DFT results

| Formula | Space group | Case | measured | Method | Remark | Result |
|---|---|---|---|---|---|---|
| Co5Mn | P4/mmm, No. 123 | (101)-oriented surface, 11.9 Å thick | - | DFT-PBEsol | doubtful | specific surface energy 3.0 J m⁻² |
| LaMnGe | P4/nmm | Sn substituting for Ge, 1 in 8 | - | DFT (LDA) | doubtful: it includes the strain energy of another functional's geometry | ΔE_sub 0.4 eV |
| Ni5Ir5La2 | Pmmm, No. 47 | Ag_Ir (next to 4 Ir and 4 Ni), 10% Ag-doped | - | HSE03 | - | mean density of states in a window of roughly ±0.4 eV centred on E_F 0.625 states/eV per atom |
| TiIrP | P-62m | (10-10) surface, 10.7 Å film | - | DFT-r2SCAN | - | specific surface energy 2.3 J m⁻² |
| BaSrPtSi | - | (11-20) film, about 11 Å thick (on the ordered crystal's own axes), with Ca for the outermost Ba | - | DFT-PBEsol | - | work function 3.1 eV |
| zinc-blende indium arsenide | F-43m, No. 216 | - | band gap 0.35 eV (zincblende, 298 K, direct) | DFT-HSE06 | - | calculated largest gap near E_F 0.387 eV; calculated energy of the lowest unoccupied state relative to the highest occupied state 0.387 eV |
| In4GaN5 | Imm2 | - | - | PET-OMAD-S+D3(BJ) (machine-learned potential) | without LO-TO splitting | maximum zone-center phonon frequency (no LO-TO splitting) 627 1/cm |
| V2Se | P4/nmm, No. 129 | Br_Se, substituted fraction x = 1/8 | - | r²SCAN+D3(BJ) | - | ΔE_sub 0.9 eV |
| SnAgY | - | (10-10) slab, ~8 Å thick | - | DFT-HSE06 | - | work function 4.5 eV |
| monoclinic Cu2SiS3 | - | Mo_Si, substituted fraction x = 1/6 | - | DFT (LDA) | - | calculated energy of the lowest unoccupied state relative to the highest occupied state 0.182 eV |
| MoCoGa | I4mm | neutral Ga vacancy, 27-atom cell | - | DFT-PBEsol | doubtful | net μ_spin per cell 0.000 Bohr magnetons |
| Ge2C | P21 | neutral Ge vacancy (next to 2 C), 24-atom cell | - | GFN1-xTB (tight binding) | - | mean density of states in a window of roughly ±0.4 eV centred on E_F 0.241 states/eV per atom |
| Ga6PSb5 | Pm, No. 6 | neutral Vac_Sb (site 2 of 5), 24-atom host supercell, chemical potentials taken from the elemental phases | - | DFT (LDA) | doubtful: it includes the strain energy of another functional's geometry | formation energy 2.8 eV |
| ordered Ga0.2Al0.8As | I-4m2, No. 119 | - | - | DFT (LDA) | doubtful: it includes the strain energy of another functional's geometry | formation energy per atom -0.4 eV atom⁻¹ |
| ZnSb2 | P21/c, No. 14 | - | - | DFT-HSE06 | - | shortest interatomic distance 2.624 Å |
| trigonal InNa3Cl6 | P-31c, No. 163 | (0001)-oriented surface, 6.2 Å thick | - | DFT (LDA) | doubtful: it includes the strain energy of another functional's geometry | specific surface energy 0.2 J m⁻² |
| YIr4B4 | P42/n | C substituting for B, 1 in 16 | - | DFT-PBEsol | - | ΔE_sub 2.2 eV |
| Bi2NiO6 | P42/mnm, No. 136 | (001)-oriented surface, 19.5 Å thick | - | DFT-HSE06 | - | magnetic moment per atom 0.1 μ_B/atom |
| Mo2V | Cmcm, No. 63 | (010)-oriented surface, 19.5 Å thick | - | DFT-HSE06 | doubtful: it includes the strain energy of another functional's geometry | specific surface energy 3.3 J m⁻² |
| Mg3IrGa3Ge2 | P31m | Al substituting for Ge, 1 in 6 | - | DFT-r2SCAN | - | ΔE_sub 0.6 eV |
| AgMnSe2 | R3m | (11-20) surface, 3.7 Å film | - | DFT-PBEsol | not the ground state | calculated band gap 0.0 eV |
| VCo2 | C2/m | - | - | DFT (LDA) | - | calculated band gap 0.0 eV |
| AlCo2W | P4/mmm, No. 123 | - | - | r²SCAN+rVV10 | - | mean density of states in a window of roughly ±0.2 eV centred on E_F 0.365 states/eV per atom; average v_F 4.636 10⁵ m/s |
| Rh3MnSc2 | Cmmm, No. 65 | (100)-oriented surface, 6.5 Å thick | - | DFT-HSE06 | - | calculated band gap 0.0 eV |
| MoW4Nb3 | P4mm, No. 99 | (110)-oriented surface, 4.5 Å thick | - | r²SCAN+D3(BJ)-ATM+SOC | - | work function 4.5 eV |
| AlGa5InSb7 | Cm, No. 8 | neutral Al_i, 28-atom host supercell, chemical potentials taken from the elemental phases | - | vdW-DF-cx | doubtful: it includes the strain energy of another functional's geometry | formation energy 1.8 eV |
| PtNbS2Se2 | Pm, No. 6 | nanosheet, 2-layer slab | - | TASK | doubtful | work function 5.0 eV |
| CoAgCl3 | Cmc21, No. 36 | - | - | HSE06+D3 | not the ground state | largest local spin magnetic moment μ_spin 2.661 Bohr magnetons |
| chalcopyrite magnesium silicon phosphide | - | In_Mg, substituted fraction x = 1/10 | - | DFT (LDA) | doubtful: it includes the strain energy of another functional's geometry | ΔE_sub 1.6 eV |
| MnCr2Ta3 | Cmmm, No. 65 | - | - | DFT-PBEsol | - | average volume per atom 14 Å3/atom |
| CoZrSi | P21/m, No. 11 | Al_Si (next to 3 Co and 6 Zr), substituted fraction x = 1/12 | - | DFT-HSE06 | doubtful: it includes the strain energy of another functional's geometry | ΔE_sub 1.5 eV |
| W7Ta | R-3m, No. 166 | neutral Vac_W (site 3 of 3), 32-atom supercell | - | DFT-r2SCAN | - | mean outward NN displacement Δr around the defect -0.028 Å; maximum host-atom displacement Δr_max 0.080 Å |